CsK4Zr8W52Bi8 (space group P4/mmm) was studied in r2SCAN+rVV10, where its formation energy equals 0.0 eV/atom.
Within the study of adsorption in BEEF-vdW (on RPBE's structures), Hf2Zr2Hg2C3 (01-13) (space group P-3m1) (slab: large) is found to have a spread of the adsorption energy of O over BEEF-vdW's ensemble of 0.33 eV.